* CdIn4Se7 (C2/c), on the lattice of CdGa4Se7: r2SCAN meta-GGA average nearest-neighbour interatomic distance 2.526 angstrom, In-site bond length averaged over the 4 nearest neighbours 2.544 angstrom